Computed values

Q: What does PBEsol give for Ta₄FeP (space group No. 124)?
A: The 589 nm reflectivity is 55.78 % and the index of refraction at 193 nm is 2.030.

Q: What does PBEsol give for Ni₂CuSn (space group No. 38) (on the lattice of Ni2AgSn)?
A: The 589 nm reflectivity is 48.59 %, the index of refraction at 589 nm is 2.596, the imaginary part of the refractive index at 589 nm is 2.696, the index of refraction at 193 nm is 1.329 and the imaginary part of the refractive index at 193 nm is 2.256.

In experiments on TiSe2 (P-3m1), the refractive index is 5.92.
Q: What does LDA give for 1T-TiSe2 (space group P-3m1)?
A: The 589 nm reflectivity is 29.19 %, the index of refraction at 589 nm is 2.228, the imaginary part of the refractive index at 589 nm is 1.472, the index of refraction at 193 nm is 1.056 and the imaginary part of the refractive index at 193 nm is 1.444.

Q: What does r2SCAN give for ordered Cd₀.₇₅Hg₀.₂₅S₀.₇₅Se₀.₂₅ (space group No. 123)?
A: The 589 nm reflectivity is 28.77 %, the index of refraction at 589 nm is 3.286, the index of refraction at 193 nm is 1.432 and the imaginary part of the refractive index at 193 nm is 1.780.

Q: What does revTPSS give for TiAl2 (space group Cmmm)?
A: The 589 nm reflectivity is 56.33 %, the index of refraction at 589 nm is 3.129, the imaginary part of the refractive index at 589 nm is 3.408, the index of refraction at 193 nm is 1.230 and the imaginary part of the refractive index at 193 nm is 3.165.

Q: What does PBEsol give for TiAl3N4 (space group Pm-3m)?
A: The 589 nm reflectivity is 5.999 %, the index of refraction at 589 nm is 1.643, the imaginary part of the refractive index at 589 nm is 0.077, the index of refraction at 193 nm is 2.357 and the imaginary part of the refractive index at 193 nm is 1.024.

Q: What does PBEsol give for CdCuTiSe₄ (space group No. 82)?
A: The 589 nm reflectivity is 35.72 %, the index of refraction at 589 nm is 3.600, the imaginary part of the refractive index at 589 nm is 1.115, the index of refraction at 193 nm is 1.804 and the imaginary part of the refractive index at 193 nm is 1.585.

Q: What does r2SCAN give for Rb₂TeO₂F₄ (space group No. 87) (-2.25% uniaxial strain along [100], other dimensions held)?
A: The 589 nm reflectivity is 4.667 %, the index of refraction at 589 nm is 1.551, the imaginary part of the refractive index at 589 nm is 0.000, the index of refraction at 193 nm is 1.892 and the imaginary part of the refractive index at 193 nm is 0.124.

Task: estimate the PBEsol result for Ta4Mo3 (space group I4/mmm) (+2% uniaxial strain along [100]).
Answer: 589 nm reflectivity 56.91 %, index of refraction at 589 nm 3.491, imaginary part of the refractive index at 589 nm 3.498, index of refraction at 193 nm 1.036 and imaginary part of the refractive index at 193 nm 3.103

Q: What does AM05 give for CoAg₂Cu₃Sn₆ (space group No. 156)?
A: The 589 nm reflectivity is 71.96 %, the index of refraction at 589 nm is 2.440, the imaginary part of the refractive index at 589 nm is 4.793, the index of refraction at 193 nm is 0.837 and the imaginary part of the refractive index at 193 nm is 1.989.

Task: estimate the r2SCAN result for MgTaIr₂ (space group No. 123).
Answer: 589 nm reflectivity 46.52 %, index of refraction at 589 nm 4.225, imaginary part of the refractive index at 589 nm 2.075, index of refraction at 193 nm 1.563 and imaginary part of the refractive index at 193 nm 2.643

Task: estimate the PBEsol result for GaTeS (space group No. 14).
Answer: 589 nm reflectivity 37.92 %, index of refraction at 589 nm 2.574, imaginary part of the refractive index at 589 nm 1.952, index of refraction at 193 nm 1.702 and imaginary part of the refractive index at 193 nm 2.372

Q: What does MVS give for ordered W₀.₅Mo₀.₅Pd₂ (space group No. 123)?
A: The 589 nm reflectivity is 64.13 %, the index of refraction at 589 nm is 2.358, the imaginary part of the refractive index at 589 nm is 3.876, the index of refraction at 193 nm is 0.973 and the imaginary part of the refractive index at 193 nm is 2.413.

Q: What does MS1 give for W3NbAl2N2 (space group P3m1)?
A: The 589 nm reflectivity is 49.54 %, the index of refraction at 589 nm is 4.361, the imaginary part of the refractive index at 589 nm is 2.414, the index of refraction at 193 nm is 2.167 and the imaginary part of the refractive index at 193 nm is 2.557.

Q: What does r2SCAN give for NiSn₂P₃ (space group No. 8)?
A: The 589 nm reflectivity is 41.55 %, the index of refraction at 589 nm is 3.457, the imaginary part of the refractive index at 589 nm is 1.948, the index of refraction at 193 nm is 1.264 and the imaginary part of the refractive index at 193 nm is 2.320.

Task: estimate the r2SCAN result for PdCu (space group No. 166) (at 9 GPa).
Answer: 589 nm reflectivity 66.19 %, index of refraction at 589 nm 2.154, imaginary part of the refractive index at 589 nm 3.942, index of refraction at 193 nm 1.125 and imaginary part of the refractive index at 193 nm 1.670

Q: What does r2SCAN give for Cu₄Al (space group No. 198) (+3% biaxial strain in the (001) plane)?
A: The 589 nm reflectivity is 66.58 %, the index of refraction at 589 nm is 2.396, the index of refraction at 193 nm is 1.103 and the imaginary part of the refractive index at 193 nm is 1.731.

Q: What does r2SCAN give for Zr₅TaSi₄ (space group No. 83)?
A: The 589 nm reflectivity is 49.36 %, the index of refraction at 589 nm is 3.267, the imaginary part of the refractive index at 589 nm is 2.756, the index of refraction at 193 nm is 2.210 and the imaginary part of the refractive index at 193 nm is 2.366.

Q: What does PBEsol give for Ni₃AlSi₂ (space group No. 123) (at 2.5 GPa)?
A: The 589 nm reflectivity is 56.19 %, the index of refraction at 589 nm is 2.701, the imaginary part of the refractive index at 589 nm is 3.312, the index of refraction at 193 nm is 2.227 and the imaginary part of the refractive index at 193 nm is 3.272.

Task: estimate the rMS-RPBEl result for Pb₃HgTe₄ (space group No. 123) (at 8 GPa).
Answer: 589 nm reflectivity 68.77 %, imaginary part of the refractive index at 589 nm 5.120, index of refraction at 193 nm 1.376 and imaginary part of the refractive index at 193 nm 1.729

Task: estimate the LDA result for Lu₃ScSb₄ (space group No. 221) (+3% uniaxial strain along [111]).
Answer: 589 nm reflectivity 44.32 %, index of refraction at 589 nm 3.599, imaginary part of the refractive index at 589 nm 2.169, index of refraction at 193 nm 1.535 and imaginary part of the refractive index at 193 nm 2.061

Task: estimate the r2SCAN result for Ta₃C (space group No. 63) (on the lattice of V3C).
Answer: 589 nm reflectivity 59.16 %, index of refraction at 589 nm 3.901, imaginary part of the refractive index at 589 nm 3.767, index of refraction at 193 nm 2.550 and imaginary part of the refractive index at 193 nm 2.552

Task: estimate the PBEsol result for NiCo2Sn2 (space group Pmma) (on the lattice of NiCo2Ge2).
Answer: 589 nm reflectivity 53.35 %, index of refraction at 589 nm 2.242, imaginary part of the refractive index at 589 nm 2.951, index of refraction at 193 nm 2.177 and imaginary part of the refractive index at 193 nm 2.317

Task: estimate the v2-sregTM result for NbWS₄ (space group No. 10) (remark: doubtful: the result may have an error that comes from the set-up or the analysis).
Answer: 589 nm reflectivity 22.68 %, index of refraction at 589 nm 1.594 and imaginary part of the refractive index at 589 nm 1.232

Q: What does r2SCAN give for CoB (space group Pnma) (+0.75% biaxial strain in the (100) plane)?
A: The 589 nm reflectivity is 60.53 %, the index of refraction at 589 nm is 3.091, the imaginary part of the refractive index at 589 nm is 3.820, the index of refraction at 193 nm is 2.112 and the imaginary part of the refractive index at 193 nm is 1.829.

Q: What does HSE06+BSE give for MgZnGeO₄ (space group No. 8)?
A: The 589 nm reflectivity is 10.37 % and the index of refraction at 589 nm is 1.950.

In the lab, TaSi2 (P6422) shows a refractive index of 3.607.
Task: estimate the r2SCAN result for C40 TaSi₂ (space group No. 181).
Answer: 589 nm reflectivity 49.03 %, index of refraction at 589 nm 4.962, imaginary part of the refractive index at 589 nm 1.843, index of refraction at 193 nm 2.144 and imaginary part of the refractive index at 193 nm 3.465

Experimentally, unstrained SiC (wurtzite, P63mc) has a refractive index of 2.648 (at 589.5 nm).
Task: estimate the HSE06+BSE result for SiC (space group No. 156) (+1.5% shear strain between [11-20] and [0001]).
Answer: 589 nm reflectivity 21.62 % and index of refraction at 589 nm 2.738

Task: estimate the PBEsol result for CaCu2As2 (space group P4/nmm).
Answer: 589 nm reflectivity 43.01 %, index of refraction at 589 nm 3.470, index of refraction at 193 nm 1.676 and imaginary part of the refractive index at 193 nm 2.285

Q: What does r2SCAN give for Sc₅IrIn₄ (space group No. 123)?
A: The 589 nm reflectivity is 50.99 %, the index of refraction at 589 nm is 3.240, the imaginary part of the refractive index at 589 nm is 2.910, the index of refraction at 193 nm is 0.836 and the imaginary part of the refractive index at 193 nm is 2.423.

Task: estimate the r2SCAN result for CrB-type NbB (+2.25% biaxial strain in the (001) plane, other dimensions held).
Answer: 589 nm reflectivity 51.94 %, index of refraction at 589 nm 3.156, imaginary part of the refractive index at 589 nm 2.999, index of refraction at 193 nm 1.971 and imaginary part of the refractive index at 193 nm 2.277

Task: estimate the rev-vdW-DF2 result for BS (space group No. 42) (on the lattice of BSe).
Answer: 589 nm reflectivity 21.41 %, index of refraction at 589 nm 2.722, imaginary part of the refractive index at 589 nm 0.000, index of refraction at 193 nm 2.350 and imaginary part of the refractive index at 193 nm 2.475